Computed values

InSbSeTe2 (space group Cm), neutral Te antisite on the Se site (3-fold site), 30 atoms per supercell | PBE+D3(BJ) | average outward breathing displacement of the defect's nearest neighbours 0.074 Å | maximum host-atom displacement 0.081 Å
θ-NTa(11-20) surface, 4.4-Å-thick slab | PET-MAD-S 1.6 (machine-learned potential) | surface energy per unit area 3.38 J/m^2
ordered Ba0.5Ca0.5Si2 (space group P2/m), substitutional Y on the Ba site, 1 of 4 replaced | PBE | unit cell dimension a 5.019 Å | unit-cell parameter b 3.981 Å | unit-cell edge length c 6.896 Å | mean distance between the dopant and its 6 nearest neighbours 3.083 Å | change in cell volume per atom -3.731 %
Sc2AsPO8 (space group I-4m2) | HSE06 | calculated max. energy gap near E_F 6.068 eV | calculated E_gap (HOMO-LUMO) 6.068 eV